First-principles data

* Sc2GaC [P63/mmc], (10-11) surface: r2SCAN surface energy 1.2 J/m²
* Y3AlN2 [P63/mmc], (10-10) surface: r2SCAN surface energy 1.1 J/m²